DFT results

bare bixbyite In2O3(111), recoil ejection of In from the surface, kick 25° from the outward normal at a random open azimuth to the In atom, which has 5 In-O bonds to the surface and lies 0.87 Å below the highest atom, 1.78 nm² cell at 0 K
functional: DFT-r2SCAN
average In-O bond length to the surface before the kick: 2.17 Å
Bader charge on the kicked In atom before the kick: 1.88 e
average Bader charge on the bonded O neighbours prior to recoil: -1.25 e